Simulation summary

Crystal & Space group & Theory & Result \\
\hline
(NH4)3Zr2(SO4)F9·2H2O & C2/m & r²SCAN+rVV10 shifted to the HSE06 gap & lowest photon energy with direct absorption coefficient α_dir ≥ 1 μm⁻¹ 7.62 eV; calculated onset–gap separation (E_onset − E_gap) 1.30 eV; lowest photon energy with direct absorption coefficient α_dir ≥ 10 μm⁻¹ 8.89 eV; α at 589 nm (direct transitions only) 0.00 per μm; ideal solar cell efficiency η (thickness L = 0.5 μm, direct absorption) 0.0 % \\
Ba8Sb3AsBr4 & R-3m & r²SCAN+rVV10 & As quadrupolar coupling magnitude 27.5 MHz; highest-frequency As NQR line 13.8 MHz \\